DFT results

Task: estimate the RPBE result for orthorhombic SnH4 (stannane) (space group Cmcm) (remark: doubtful: it includes the strain energy of another functional's geometry).
Answer: energy of formation 0.27 eV per atom

Q: What does vdW-DF-cx give for cubic Co1 Ru1 (space group Pm-3m)?
A: The energy of formation is 0.35 eV per atom.